Formula & Symmetry & Functional & Mean plasma frequency [eV] \\
\hline
Ni3Sb2Se2 & P-3m1 & r²SCAN, from the Fermi surface & 3.71 \\